Computed values

PBE run on monoclinic GaAuSe2 (C2/m) finished: average distance from the Se site to its 5 nearest neighbors = 2.713 Å